| formula | symmetry | case | functional | remark | result | observed |
|---|---|---|---|---|---|---|
| stannite-type Cu2HgSnS4 | - | Pt substituting for Cu (Pt_Cu), 1 in 10 | DFT-r2SCAN | - | lattice constant a 5.578 Å; lattice constant c 10.95 Å; change in volume per atom -0.205 % | - |
| ordered Ga0.5Al0.5As | P1, #1 | Te substituting for As (Te_As) (site 1 of 6), 1 in 12 | DFT-PBEsol | doubtful | substitution energy 0.90 eV | - |
| omega-phase Ti | - | (10-11) facet, 6.8 Å film | DFT-PBEsol | - | surface energy 2.22 J/m² | Ti (P63/mmc): mean surface energy = 1.7 J/m² |
| MnCo8 | I4/mmm, #139 | - | DFT-PBEsol | - | transverse speed of sound in a polycrystal 3.277 km/s; elastic Debye temperature 494.8 K | - |
| CaAg2Zn2 | I4/mmm, #139 | neutral vacancy on the Ag sublattice (V_Ag), 25-atom cell, from the pure elements | DFT-HSE06 | doubtful: it includes the strain energy of another functional's geometry | formation energy 0.37 eV | - |
| ScGeTe | P4/nmm, #129 | (100) facet, 9.6 Å film | DFT-r2SCAN | - | surface energy 0.97 J/m² | - |
| TaIr2RuSi2 | I4mm, #107 | - | HISS | - | calculated band gap 0.00 eV | - |
| ScHf3Pt12 | P4/mmm, #123 | neutral Hf-on-Pt antisite defect (Hf_Pt) (site 1 of 5), 32-atom cell | DFT-r2SCAN | - | mean outward shift of the defect site's first shell of neighbours -0.004 Å; largest shift of a host atom 0.046 Å | - |